Computed values

PdSe2 (P2_1/c, monoclinic) by rVV10 => shortest Pd–neighbor distance in the first coordination shell 2.519 Å, maximum first-shell bond length around palladium 2.525 Å